Calculated properties

1. C10H21Br2N3 (P21): r2SCAN+rVV10 electron mass (along b) 3.3 m_e, electron mass (along a) 3.9 m_e